Calculated properties

- V2AlC (space group #194), Sn(i) diffusion: r²SCAN (remark: not checked against measurements) activation energy for migration within the (001) plane 1.37 eV, upper limit on the migration energy for diffusion in all three dimensions 8.07 eV, formation energy of the highest transition state for Sn migration, referenced to bulk Sn 5.62 eV